{"compound": "3R-MoTe2", "space_group": "R3m, rhombohedral", "system": "point defect Fe_{Mo}", "method": "r2SCAN+rVV10 with HSE06 band edges", "E(-/2-) - E_VBM [eV]": 1.18, "E_CBM - E(-/2-) [eV]": 0.07}
{"compound": "Ba13Sn8Si6As22", "space_group": "I-42m, tetragonal", "system": "point defect In_{Sn}", "method": "hybrid DFT (HSE06)", "E(+/0) - E_VBM [eV]": 0.20, "E_CBM - E(+/0) [eV]": 0.98, "E(0/-) - E_VBM [eV]": 0.44, "E_CBM - E(0/-) [eV]": 0.73}